Simulation summary

Task: estimate the optB86b-vdW result for germanium monosulfide (No. 165).
Answer: magnetic moment 0.00 μB/atom

Task: estimate the r2SCAN meta-GGA result for Ti2Ga2Al5 (I4/mmm).
Answer: magnetic moment 0.00 μB/atom